- InGaZnO4 (amorphous, low density, 4.75 g/cm³), O atom (bonded to 1 In, 1 Ga and 2 Zn at 1.86 to 2.19 Å), defect-free, melt-quenched sample 3: HSE06 on r2SCAN geometries (remark: such values missed their lab check; a learned potential made the glass; the sign means little, as η is near 1) nuclear quadrupole coupling constant C_Q of ¹⁷O 1.82 MHz
- amorphous 2:1:1 indium-gallium-zinc oxide, O atom (bonded to 1 In, 1 Ga and 1 Zn; 3.16 Å from the defect) at interstitial H (charge -1; as H on metal; nearest metals In at 1.9 Å, In at 1.9 Å, In at 2.9 Å, Zn at 3.3 Å and Ga at 3.4 Å): HSE06 on r2SCAN geometries (remark: such values missed their lab check; a learned potential made the glass; usually not the lowest form at this charge) nuclear quadrupole coupling constant C_Q of ¹⁷O 5.02 MHz
- amorphous In-Ga-Zn oxide (In:Ga:Zn = 10:1:1), O atom (bonded to 3 In and 1 Zn at 1.99 to 2.28 Å) (the lower in coupling of 2 such), defect-free, quenched sample 2: r²SCAN (remark: such values missed their lab check; a learned potential made the glass) nuclear quadrupole coupling constant C_Q of ¹⁷O -1.30 MHz, asymmetry parameter of the nuclear quadrupole interaction 0.55
- amorphous In-Ga-Zn oxide (In:Ga:Zn = 4:2:3), O atom (bonded to 2 In, 1 Ga and 1 Zn; to 2 In and 1 Zn without the defect; 2.56 Å from the defect) at an O vacancy holding one H (charge -1; as H on metal; the missing O was bonded to 2 In and 1 Ga; nearest metals Ga at 1.7 Å, In at 2.1 Å, Zn at 2.7 Å, In at 3.4 Å and Zn at 3.5 Å): HSE06 on r2SCAN geometries (remark: such values missed their lab check; a learned potential made the glass; it may ionize in a larger cell; metals trap two of the electrons, and in HSE06 such forms are almost never as stable as charge +1; includes a lasting rearrangement of the glass) nuclear quadrupole coupling constant C_Q of ¹⁷O -3.07 MHz